Calculated properties

Formula & Symmetry & Case & measured & Method & Result \\
\hline
MgBNi3 & Pm-3m, No. 221 & lattice parameters set to MgCNi3 values & - & vdW-DF2 & DOS within ~0.2 eV of EF 0.762 states/eV per atom; maximum local spin moment 0.001 Bohr magnetons \\
CoCu & P-6m2, No. 187 & - & - & GGA-PBEsol & lowest zone-center optical phonon frequency (negative if imaginary) 122.9 1/cm \\
eskolaite (Cr2O3) & - & -3% biaxial strain in (0001), no Poisson relaxation & - & GGA-PBEsol & mean distance to the closest neighbouring atom 1.900 angstrom; minimum first-shell distance around Cr 1.900 angstrom; distance from Cr to its farthest first-shell neighbor 1.972 angstrom \\
2H-SnS2 & - & +2% strain applied along the [1-100] axis & - & revPBE+D3(BJ) & strain energy Es 3.042 meV per atom; uniaxial stress σ (positive in tension) 2.291 GPa \\
InGaBN3 & Cm & - & - & GGA-PBEsol & a 10.21 angstrom; b lattice parameter 3.034 angstrom; length of lattice vector c 4.460 angstrom; crystallographic density Dx 6.338 g/cm3; mean distance to the closest neighbouring atom 1.741 angstrom; lattice parameter β (conventional cell) 115.8 deg \\
B2 CsBr & - & - & band gap 7.5 eV (mean value) & optB86b-vdW & calculated smallest valence-to-conduction band gap at the same k-point 4.524 eV \\
ordered Cd0.25Hg0.25Zn0.5Se & P3m1, No. 156 & P3m1 site ordering, fraction of unlike pairs = 40% & - & GGA-PBEsol & E − E(P3m1 order, 20% unlike pairs) -0.362 meV per atom \\
LaTiO2Se & P4/mmm & - & - & LDA & DOS within ~0.2 eV of EF 0.398 states/eV per atom \\